First-principles data

RhSb [P213]
functional: r2SCAN+rVV10
remark: doubtful: it includes the strain energy of another functional's geometry
formation energy: -0.3 eV per atom

YSi2NbO8 [I-4]
functional: DFT (PBEsol)
formation energy: -2.9 eV per atom